When the band of the bend of OH bonded to two Hf (mixed with the Hf-O stretch of OH bonded to two Hf; the 4th highest in wavenumber of 4 such; one mode per cell) at the reacting site after the step O-H* + O-Hf(OH)3* → (O)2Hf(OH)2* + H2O (earlier: HfCl4 binds at O-H and loses Cl as HCl, then H2O replaces the grafted group's Cl with OH, releasing HCl (three times)) on hydroxylated (-111) surface of monoclinic HfO<sub>2</sub> with 2.3 terminal OH/nm² and 2.3 bridging OH/nm² (cell area 1.3 nm²) is calculated with rev-vdW-DF2 (remark: not checked against measurements; the product may have lower forms; less sure, as it couples to atoms that were held), the infrared intensity I<sub>⊥</sub> (per cell, field perpendicular to the surface plane) is 12 km/mol.

When gaseous SiMe2(SMe) (name: (methanethiolato)dimethylsilicon) is calculated with G0W0@ωB97X-D3(BJ)//ωB97X-D3(BJ) (remark: not checked against measurements), the binding energy of occupied level 13, counted from the highest, with levels of like energy grouped is 20.4 eV, the binding energy of occupied level 14, counted from the highest, with levels of like energy grouped is 22.3 eV, the binding energy of occupied level 15, counted from the highest, with levels of like energy grouped is 22.8 eV and the binding energy of occupied level 16, counted from the highest, with levels of like energy grouped is 24.1 eV.

When an O atom (bonded to 1 In and 2 Ga; 2.84 Å from the defect) at interstitial H (charge -1; as H on metal; nearest metals Ga at 1.6 Å, In at 2.0 Å, In at 3.3 Å, Ga at 3.4 Å and Ga at 3.5 Å) in amorphous oxide of In and Ga in the atomic ratio 1:5 is calculated with LAK on r2SCAN geometries (remark: such values missed their lab check; a learned potential made the glass; usually not the lowest form at this charge), the nuclear quadrupole coupling constant C_Q of ¹⁷O is 4.81 MHz.

We ran optB88-vdW//rev-vdW-DF2 on Ni(iPr-dad)2 adsorbed on Ni/Si-terminated NiSi(111) precovered with 3.9 CH3 per nm² (1.54 nm² cell, iPr-dad: 1,4-diisopropyl-1,4-diazabutadiene) (remark: the same calculation in rev-vdW-DF2 missed its lab check on clean surfaces) and found that its E<sub>ad</sub> (negative = bound) is -1.23 eV.

We ran HSE06-D3(BJ)//r2SCAN+rVV10 on the reaction La-O-H* + Zr(NMe2)4 → La-O-Zr(NMe2)3* + HNMe2 (next cycle's ligand exchange; following O-H* + LaCp3 → O-La(C5H5)2* + CpH and then O-La(C5H5)2* + H2O → O-La(C5H5)(OH)* + CpH and then O-La(C5H5)(OH)* + H2O → O-La(OH)2* + CpH; the grafted La is bonded to two O and two OH of the surface) on hydroxylated α-cristobalite SiO<sub>2</sub>(101) (single silanols, 4.9 OH/nm²) (1.63 nm² supercell) (remark: not checked against measurements; the starting surface has a lower form) and found that its ΔE<sub>rxn</sub> (separated reactants → separated products) is -1.92 eV, its ΔE (separated reactants → adsorbed products, before desorption) is -2.92 eV and its energy required to desorb the gaseous product is 1.00 eV.

When a surface Rh atom (bonded to H and 9 Rh; level with the adsorbate-free surface's top heavy atom) beside the adsorbed product of the step SiH2Cl* → SiH2* + Cl* (earlier: SiH2Cl2 dissociates at its bond to Cl) on pristine rhodium (111) substrate (coverage = 1.01/nm2) is calculated with r2SCAN+rVV10 (remark: the product may have lower forms), the length of the Rh–H bond is 1.88 angstrom, the minimum Rh–Rh bond length is 2.65 angstrom and the longest Rh-Rh bond distance is 2.73 angstrom.

When the recoil ejection of SiH from the surface of initially bare Si(111), with adatoms and rest atoms (2×2), then modified (added H: 2.6 per nm²) (kick along the outward normal to the group SiH as a whole, which has 3 Si-Si bonds to the surface and whose Si lies 2.86 Å below the highest atom, 1.54 nm² cell at 0 K) is calculated with HSE06 on r2SCAN geometries (remark: the same calculation in r2SCAN missed its lab check on differences between elements' cohesive energies), the frozen-geometry removal energy E<sub>rem</sub> of neutral SiH is 7.09 eV.

When the etch step (*C)3Si• + HCl(g) → (*C)3SiCl + H(g) (the dangling bond taking Cl from HCl) on 4H-SiC(0001) slab whose top-layer Si atoms are each capped with a single H (0.98 nm² surface cell) is calculated with transition-state theory on HSE06-D3(BJ)//r2SCAN+rVV10 with a CCSD(T) cluster correction (remark: this method missed its lab check on barriers; on the hexagonally stacked one of this polytype's two terraces; semilocal DFT tends to lower or remove radicals' barriers), the base-10 logarithm of the reaction rate in s⁻¹ per unoccupied site, starting from the gaseous reactant at 1 Torr and 25 °C is -2.8, the base-10 logarithm of the reaction rate in s⁻¹ per unoccupied site, starting from the gaseous reactant at 1 Torr and 250 °C is -0.2, the base-10 logarithm of the reaction rate in s⁻¹ per unoccupied site, starting from the gaseous reactant at 1 Torr and 600 °C is 1.4 and the log10 of the rate constant in s⁻¹ for reaction from the adsorbed state at 25 °C is 3.9.

When an O atom (neighbours In at 2.11 Å (which has 5 O), In at 2.14 Å (5 O), In at 2.25 Å (5 O), In at 2.55 Å (5 O); 2.35 Å from the defect) at an O vacancy (charge +2; the missing O was bonded to 3 In; nearest metals In at 2.2 Å, In at 2.3 Å, In at 2.4 Å, Ga at 3.6 Å and Ga at 3.8 Å) in amorphous oxide of In and Ga in the atomic ratio 3:1 (broadened by 1 eV, energy scale aligned to the experimental peak of ZnO) is calculated with r2SCAN with half a core hole (remark: not checked against measurements; a learned potential made the glass; includes a lasting rearrangement of the glass), the maximum cross-section σ<sub>max</sub> of the 1st of 2 O K-edge absorption peaks is 1.67 Mb and the peak absorption cross section at the oxygen K edge (2nd peak out of 2) is 0.59 Mb.

When gaseous AlMeI (name: iodo(methyl)aluminium) is calculated with binary-encounter-Bethe (BEB) theory on G0W0 levels//ωB97X-D3(BJ) (remark: not checked against measurements), the electron-impact total ionization cross section (TICS) at 50 eV is 12.6 Å², the electron-impact total ionization cross section (TICS) at 70 eV is 12.3 Å², the electron-impact total ionization cross section (TICS) at 100 eV is 11.3 Å², the electron-impact total ionization cross section (TICS) at 200 eV is 8.17 Å², the electron-impact total ionization cross section (TICS) at 500 eV is 4.48 Å² and the electron-impact total ionization cross section (TICS) at 1000 eV is 2.64 Å².

When a wurtzite-phase Zn<sub>0.67</sub>Mg<sub>0.33</sub>O (0001) layer between two grounded Ti-terminated TiB<sub>2</sub> (0001) contacts (8 cation planes thick, ordered alloy with zigzag chains of the rarer cation, AlB2-type TiB2 strained to fit the film, single domain, planes counted from the interface that the polarization points away from) is calculated with r2SCAN+rVV10 (remark: not checked against measurements; the electrode is strained by up to 7.3%; an interface reacted), the cation–anion polar displacement along the film normal in cation plane 7 is 0.70 angstrom and the cation–anion polar displacement along the film normal in cation plane 8 is -1.47 angstrom.

We ran hybrid DFT (HSE06) on a complex of a sulfur dopant on a nitrogen site and a gallium-site vacancy (S<sub>N</sub>–V<sub>Ga</sub>) in hexagonal gallium nitride (charge +1, spin 3/2, about C3v symmetry, nucleus: S with 3 Ga at 2.29 Å, part of the defect, 3.04 Å from the atom with the most spin) (remark: the ground state is unsure; the isotropic part lacks core polarization) and found that its isotropic ³³S hyperfine constant is 25.3 MHz and its uniaxial hyperfine constant (A∥ − a)/2 of sulfur-33 is 2.11 MHz.